DFT results

crystal; space group; case; method; remark; bulk modulus [GPa]; experiment
SrZrGa2Pb2; Amm2, No. 38; -; PET-OMat-S (machine-learned potential); -; 40; -
Na2Be2AsSb; P-6m2, No. 187; -; DFT-LDA; doubtful; 48; -
Al5P2As3; Imm2; -; PET-MAD-S 1.6 (machine-learned potential); -; 72; -
In2GaSbAs2; P3m1, No. 156; -; PET-MAD-S 1.6 (machine-learned potential); -; 52; -
Li3As; P63/mmc; on the lattice of Li3P; PET-OMat-S (machine-learned potential); -; 50; -
RuNb3O8; Immm, No. 71; -; DFT-LDA; -; 269; -
V; Im-3m, No. 229; -; DFT-LDA; -; 207; bulk modulus = 157 GPa (bcc, 298 K)
Hf3TaC4; R-3m, No. 166; -; PET-OMat-S (machine-learned potential); -; 249; -
ScAlO3; R32, No. 155; -; SevenNet-l3i5 (machine-learned potential); -; 196; ScAlO3 (orthorhombic perovskite, Pnma): bulk modulus = 232 GPa (298 K)
Ge5Si9; Cm, No. 8; -; Tersoff (force field); -; 89; -
ScGa2Y3N6; C2/m; -; SevenNet-0 (machine-learned potential); -; 171; -
NaCl-type CuCl; -; -; DFT (PBEsol); -; 73; CuCl (sphalerite, F-43m): bulk modulus = 39.3 GPa